Computed values

compound & symmetry & case & theory & result \\
\hline
rhombohedral Cs₅AuAs₂ & No. 166 & - & r²SCAN & elastic constant C33 40.36 GPa; elastic constant C44 3.27 GPa; Poisson's ratio (Hill average) 0.340; longitudinal speed of sound in a polycrystal 2.209 km/s; transverse speed of sound in a polycrystal 1.087 km/s; elastic Debye temperature 105.9 K \\
orthorhombic Ba₃Ga₂Ge₂ & No. 71 & Zn_{Ga}, 1 of 10 replaced & r²SCAN & substitution energy 0.46 eV \\
tetragonal Cd₂SePo & No. 122 & - & PET-MAD-S 1.6 (machine-learned potential) & shear modulus (Hill average) 12.39 GPa; Young's modulus (Hill average) 33.74 GPa; elastic constant C11 50.95 GPa; elastic constant C12 35.47 GPa; elastic constant C13 35.90 GPa; elastic constant C33 49.88 GPa \\
RbK2SnSb3 & Cm & (010) surface, 8.6 Å film & LDA & electron affinity 3.13 eV \\